Computed values

At the r2SCAN level, Sm2Zn5As6 (space group P3m1) (remark: 4f moments left out) shows a magnetic moment per atom of 0.00 μB/atom.